Calculated properties

- Si_Cu substitutional defect at the Σ5(310)[001] STGB in fcc Cu, coverage of 1 Si per 0.20 nm² of grain boundary, strained in tension perpendicular to the boundary at 0 K without Poisson contraction, 40-site bicrystal supercell with a smallest lateral dimension of 3.6 Å and boundaries separated by 12 Å: r2SCAN meta-GGA mean lateral stress (at the highest normal stress, tension positive) 10.1 GPa, shear stress on the boundary plane (at the highest normal stress) 0.6 GPa